First-principles data

crystal, symmetry, case, method, remark, CQ(⁶⁹Ga) [MHz]
wurtzite GaN, P63mc, "interstitial Ni, charge +1, spin 1/2, about Cs symmetry, nucleus: Ga with 4 N at 1.90 to 2.04 Å and 1 Ni at 2.38 Å, 2.38 Å from the atom with the most spin", PBEsol on HSE06 geometries, "the sign means little, as η is near 1", 28.4